DFT results

According to GGA-PBEsol, the (11-20) surface of B3AlN4 (P3m1) (4.0 Å film) has an electron affinity of 3.6 eV.
According to DFT-LDA, nickel on the cobalt site (Ni_Co) in CoCuSi4 (R-3m, No. 166) (on 1 of 4 sublattice sites) has a density of states within about 0.4 eV of the Fermi level of 0.293 states/eV per atom.